Computed values

According to r²SCAN, the O vacancy adjacent to a Si atom occupying an Y lattice site in cubic yttrium oxide in Ia-3 (charge +3, C1 symmetry, local vibrational mode: the 4th highest of 4, mainly a stretch of O-Si) has a share of the mode's kinetic energy (on an O 1.68 Å from the defect's Si) of 0.44, a share of the mode's kinetic energy (on an O 1.67 Å from the defect's Si, the higher in share of 2 such) of 0.21, a share of the mode's kinetic energy (on an O 1.67 Å from the defect's Si, the lower in share of 2 such) of 0.16, a share of the mode's kinetic energy (on the defect's Si) of 0.12 and a share of the mode's kinetic energy (on an O 1.69 Å from the defect's Si) of 0.03.